We ran rev-vdW-DF2 on SnGeSeTe (space group Pm) and found that its mean spacing of the layers is 11.61 Å.
As measured, BN (cubic, F-43m) has an electron affinity of -0.3 eV. We ran MS2 on a freestanding sheet of rhombohedral BN (2-layer stack) (remark: doubtful) and found that its electron affinity is 1.00 eV.
When ZrHfO4(0 0 1) (space group P21/c) (slab thickness = 10.7 Å) is calculated with vdW-DF2 (remark: doubtful: it includes the strain energy of another functional's geometry), the surface energy is 1.48 J/m².
We ran LDA on Mg3CdO4 (space group P-4m2) and found that its calculated widest gap near the Fermi level is 1.585 eV and its calculated gap between filled and empty levels is 1.585 eV.
When NbSbO5 (space group Cc) is calculated with HSE06@PBE, the calculated widest gap near the Fermi level is 3.702 eV and the calculated gap between filled and empty levels is 3.702 eV.
We ran GGA-PBE on a (100)-oriented film of Ni3Fe2 (slab thickness ca. 7 Å, Miller indices {211} in the underlying cubic lattice, Co substitution at the outermost Ni positions) and found that its density of states within about 0.2 eV of the Fermi level is 1.077 states/eV per atom, its spin polarisation near the Fermi level is -69.80 % and its largest spin moment on one atom is 2.795 μB.
When VTaN2 (space group P-6m2) is calculated with PET-MAD-S 1.6 (machine-learned potential), the lowest optical phonon at the zone centre (negative if imaginary) is 223.4 cm⁻¹.
We ran r²SCAN on MoGeSi (space group I4mm) and found that its volume is 14.2 Å³ per atom.
When a La_Zr center in TiZrHf2O8 (space group I-42m) (1 out of 4) is calculated with r²SCAN (remark: doubtful: it includes the strain energy of another functional's geometry), the substitution energy is 3.31 eV.
We ran r²SCAN on a Li_Ga center in GaCo3 (space group P63/mmc) (1 out of 6) and found that its density of states within about 0.4 eV of the Fermi level is 0.995 states/eV per atom, its spin polarisation near the Fermi level is -69.85 %, its net spin moment of the cell is 29.36 μB and its largest spin moment on one atom is 1.786 μB.
When the (010) surface of Cd3HgTe4 (space group Cm) (11.5 Å film) is calculated with PET-OMat-S (machine-learned potential), the surface energy is 0.14 J/m².
When cubic AlP(1 1 0) (slab thickness = 5.8 Å) is calculated with LDA, the ionization energy is 5.62 eV.
We ran r2SCAN+SOC on NbMoAs2(10-10) (space group P-3m1) (slab thickness = 5.8 Å) (remark: doubtful: it includes the strain energy of another functional's geometry) and found that its surface energy is 1.23 J/m².
We ran HSEsol on a freestanding sheet of Ni2CuI6 (space group C2/m) (2-layer stack) (remark: not the ground state) and found that its magnetic moment is 0.41 μB per atom.
We ran LDA on a freestanding sheet of SnGeSb4Te8 (space group C2/m) (2-layer stack) and found that its calculated band gap is 0.38 eV.
We ran optB88-vdW on a freestanding sheet of PtS2 (space group P-3m1) (thickness 1 layer) and found that its cleavage energy is 0.51 J/m².